Computed values

crystal	system	method	remark	Kohn-Sham eigenvalue of the occupied H state minus E_CBM (q = -1) [eV]
H_i in a-In-Al-O (In:Al = 2:1)	averaged over sites	HSE06 (relaxed in HSE06)	a learned potential made the glass; probably too shallow; leaves out levels buried in the valence band, so may be too shallow	-2.17
H interstitial defect in amorphous InGaZnO4	9-site average, 2 In around the site	HSE06 hybrid DFT	a learned potential made the glass; probably too shallow; leaves out levels buried in the valence band	-2.16
interstitial H in amorphous Ga-Sn oxide (Ga:Sn = 1:1)	mean over sites	HSE06 hybrid DFT	a learned potential made the glass; probably too shallow; leaves out levels buried in the valence band, so may be too shallow	-1.98